O-site vacancy in amorphous quaternary In–Si–Zn–O, In:Si:Zn = 3:1:2 / HISS (remark: a learned potential made the glass; not checked against measurements; leaves out sites that trap nothing; some of its traps are shallow in r2SCAN, and may ionise in a larger cell) / transition energy E(+2/0), standard deviation over sites 0.54 eV / site-to-site variation (standard deviation) of the +2/0 level, after any energetically favourable hop at each charge 0.45 eV / standard deviation across sites of the ε(+2/0) level, with the +2 and 0 states at the same site 0.60 eV
SrF<sub>2</sub> surface with (111) orientation, reaction Sr* + 2 F* + 2 iPrOH(g) → Sr vacancy + Sr(OiPr)2(g) + 2 HF(g) at a top Sr atom (originally bonded to 7 F), cell area 1.29 nm² / rev-vdW-DF2//r²SCAN+rVV10 (remark: r2SCAN+rVV10 missed its lab check on which materials etch) / net reaction energy per atom removed 7.58 eV
the reaction Co(CO)3(NO)* → Co(CO)3* + NO* on Si-terminated CoSi2(111) precovered with 5.4 Co per nm², 1.12 nm² cell / rev-vdW-DF2 (remark: this method missed its lab check on clean surfaces' barriers; the clean surface's value is doubtful; it binds differently on the clean surface) / ΔE<sub>TS</sub> relative to the clean surface (gas-phase reference for both) -2.10 eV
gaseous V(NtBu)I3, name: (tert-butylimido)triiodovanadium / binary-encounter-Bethe (BEB) theory on G0W0 levels//ωB97X-D3(BJ) (remark: not checked against measurements) / total EI cross section (10 eV) 0.586 Å² / total EI cross section (12 eV) 3.31 Å² / total EI cross section (15 eV) 8.43 Å² / total EI cross section (20 eV) 16.3 Å² / total EI cross section (30 eV) 26.2 Å² / total EI cross section (50 eV) 32.8 Å²